DFT results

Au1 I1 Rb2 (R-3m) was studied in SevenNet-l3i5 (machine-learned potential), where its bulk modulus equals 10 GPa.
Ag2 Ba1 La1 Sn2 (P-3m1) was studied in DFT (PBEsol), where its bulk modulus equals 50 GPa.
In1 S4 Tl7 (P3m1) was studied in DFT (PBEsol) (remark: doubtful: it relaxed to a cell whose proportions differ from the given one's by over 8%), where its bulk modulus equals 23 GPa.
Within PET-OMAD-S (machine-learned potential), Ag1 Cs1 Te1 (P4/nmm) is found to have a bulk modulus of 19 GPa.
Within PET-OMat-S (machine-learned potential), Al1 N5 Sc2 Y2 (Immm) is found to have a bulk modulus of 171 GPa.
ordered Sr0.5Ca0.5Te (R-3m) was studied in DFT (PBEsol), where its bulk modulus equals 38 GPa.
Pt1 Zn1 Zr1 (P-62m) was studied in SevenNet-0 (machine-learned potential), where its bulk modulus equals 138 GPa.
Pd1 Zr1 (P4/nmm) was studied in HSE06 hybrid DFT, where its bulk modulus equals 132 GPa.
Al4PAs3 (P-4m2) was studied in DFT-LDA, where its bulk modulus equals 79 GPa.
Within r2SCAN meta-GGA, As4 Cd2 Si1 Sn1 (I-4) is found to have a bulk modulus of 61 GPa.
Within SG4, Ge7 Si3 Sn2 (P3m1) is found to have a bulk modulus of 67 GPa.
As1 P1 Sr2 Zn1 (P21/m) was studied in MACE-MPA-0 (machine-learned potential), where its bulk modulus equals 35 GPa.
Within PET-OMAD-S (machine-learned potential), Bi1 Na1 Se2 (R3m) is found to have a bulk modulus of 34 GPa.
Within DFT (PBEsol), Ni3 Pd1 V8 (C2/m) is found to have a bulk modulus of 214 GPa.
Within DFT (PBEsol), Ba1 Sc2 Sr1 Te6 (Cm) is found to have a bulk modulus of 25 GPa.
WRu2Ni (P4/mmm) was studied in optB86b-vdW, where its bulk modulus equals 306 GPa.
Within MACE-MPA-0 (machine-learned potential), In1 O3 Si1 (P-31m) is found to have a bulk modulus of 101 GPa.
Within PET-OMat-S (machine-learned potential), Br6 Cs2 Mn1 Sr1 (P-3m1) is found to have a bulk modulus of 8 GPa.
Within r2SCAN meta-GGA, Ba2TiPdO6 (Fm-3m) is found to have a bulk modulus of 170 GPa.
Ag1 V1 Zn2 (P4/mmm) was studied in PET-OMAD-S (machine-learned potential), where its bulk modulus equals 127 GPa.
Within DFT (PBEsol), Mo4 Nb2 Pt1 Rh1 (Pmmm) is found to have a bulk modulus of 262 GPa.
Within PET-OMAD-S (machine-learned potential), Ag4 Sb1 Sn1 (C2/m) is found to have a bulk modulus of 78 GPa.
Within DFT (PBEsol), Ge2 Pt6 S1 (P-62m) is found to have a bulk modulus of 167 GPa.
Within SevenNet-0 (machine-learned potential), Ga1 Ni4 Sc1 (Cmmm) is found to have a bulk modulus of 154 GPa.
Within DFT (PBEsol), ScIn2AlN4 (R-3m) is found to have a bulk modulus of 204 GPa.
N3 Sc2 Y1 (P-3m1) was studied in PET-OMAD-S (machine-learned potential), where its bulk modulus equals 187 GPa.
Within SevenNet-0 (machine-learned potential), B2 Sb1 Sc4 Te1 (P-6m2) is found to have a bulk modulus of 70 GPa.
Al1 As1 P1 Tl1 (R3m) was studied in PET-OMAD-S (machine-learned potential), where its bulk modulus equals 61 GPa.
Hg1 Mg3 S3 Se1 (R3m) was studied in PET-OMAD-S (machine-learned potential), where its bulk modulus equals 54 GPa.
Cd2 O6 Sb1 Y1 (R3) was studied in MACE-MPA-0 (machine-learned potential), where its bulk modulus equals 139 GPa.
Within HSE06 hybrid DFT, Al1 In1 Sc1 Y1 (F-43m) is found to have a bulk modulus of 69 GPa.
Bi2 Cl1 In1 Se2 Te2 (Cm) was studied in DFT (PBEsol), where its bulk modulus equals 23 GPa.